Computed values

With r2SCAN, we obtain for interstitial Cd (Cd_i) diffusion in NbN (space group P-6m2) a net atomic charge of Cd from Bader analysis, lowest-energy state of 0.34 e, a μ(Cd) in the lowest-energy state of 0 μB, a ΔV_rel (ground state) of 29.8 Å3, a d_min(Cd-N) in the lowest-energy configuration of 2.15 angstrom and a d_min(Cd-Nb) in the lowest-energy configuration of 2.29 angstrom.

Calculations on a shorted capacitor of polar (Pca21) Hf0.5Zr0.5O2 (001) between Ti-ended TiN(111) electrodes (8 cation planes thick, ordered alloy, rock-salt TiN strained to fit the film, abrupt single-domain model, polarization counted from cubic fluorite, with Nb in place of the metal of the electrode's first plane at its top interface, polarized away from the top interface) with LDA on r2SCAN+rVV10 geometries (remark: not checked against measurements; the film became distorted at an interface; the reference film became distorted at an interface) yield a change in the top-interface n-type Schottky barrier height relative to the unmodified interface of 0.04 eV.